Computed values

Calculations on diffusion of interstitial N in hexagonal HfB2 (P6/mmm) with RPBE on rescaled r2SCAN geometries (remark: not checked against measurements; a lower path may have been missed) yield a migration energy E_m within the (001) plane excluding ZPE of 1.15 eV and a ZPE-corrected (001) in-plane migration barrier (ZPE from r2SCAN) of 1.14 eV.
With DFT-PBEsol, we obtain for niobium cluster (n = 5) on a bare TaN(100) substrate in the distorted cubic phase (lowest form found, unreacted with the surface) (remark: the same calculation in r2SCAN+rVV10 missed its lab check; rests on an intact structure that is metastable against reacting with the surface; a soft, vacancy-free slab, unlike the real crystal) a binding energy per atom relative to isolated adatoms (positive = bound) of 1.58 eV, a binding energy of one atom to the rest of the adsorbed cluster, relative to an isolated adatom (positive if bound) of 1.47 eV, a formation energy per metal atom (reference: bulk metal) of 1.14 eV and an energy to split into supported clusters of 3 and 2 atoms of 2.24 eV.